## tetragonal La₄AsTe₇ (P4̄m2)
r2SCAN-L results
remark: doubtful
near-Fermi-level density of states (DOS, window half-width ≈ 0.4 eV): 0.211 states/eV per atom

## triclinic silicon(IV) oxide (SiO₂) (P1), neutral carbon interstitial defect, 24-atom supercell, O-rich conditions
HSE06 results
remark: doubtful: it includes the strain energy of another functional's geometry
E_f: 4.2 eV

## orthorhombic BaAsF (001) (Cmcm), slab thickness = 10.8 Å
r2SCAN results
nearest-neighbor distance averaged over all atoms: 2.516 Å
film thickness t from the outermost nuclear positions: 8.581 Å
smallest interatomic separation: 2.348 Å

## cubic Ca₆HfO₈ (Fm3̄m)
r2SCAN results
harmonic mean of the directional hole effective masses: 1.347 m_e
shear modulus (VRH average): 74.72 GPa
Young's modulus E in the Hill approximation: 182.8 GPa
second-order elastic constant C11: 209.5 GPa
second-order elastic constant C12: 60.15 GPa
second-order elastic constant C44: 74.73 GPa